Calculated properties

cesium palladium fluoride (Cs2PdF6) (space group Fm-3m), under uniaxial strain of -1% in the [111] direction by PET-OMAD-S (machine-learned potential) → E(ε) − E(0) 0.108 meV/atom, σ_uniaxial (tensile > 0) -0.176 GPa
InGa3Se2S2 (space group P3m1), +3.6% biaxial strain in the (10-10) plane, other dimensions held by MACE-MPA-0+D3(BJ) (machine-learned potential) → E(ε) − E(0) 14.68 meV/atom, avg. in-plane stress (+ = tension) 2.283 GPa